DFT results

| Formula | Symmetry | Case | Method | Remark | Result |
|---|---|---|---|---|---|
| TaSiC2 | P3m1 | - | TPSS | doubtful: it includes the strain energy of another functional's geometry | formation energy -0.01 eV/atom |
| ordered Na0.5Li0.5SbF6 | R-3m | (10-10) in-plane biaxial strain of -0.8% | GGA-PBE | - | lattice constant a 5.781 Å; lattice constant c 28.73 Å; density 3.030 g/cm³; mean distance to the nearest neighbour 1.948 Å; shortest distance from Na to its first shell of neighbours 2.280 Å; longest distance from Na to its first shell of neighbours 2.285 Å |
| CdZnIn4O8 | F-43m | -0.75% uniaxial strain along [001] | GGA-PBEsol | - | volume 13.5 Å³/atom |
| SnTi2PbS6 | P4/mmm | - | GGA-PBEsol | doubtful: it includes the strain energy of another functional's geometry | formation energy -0.77 eV/atom |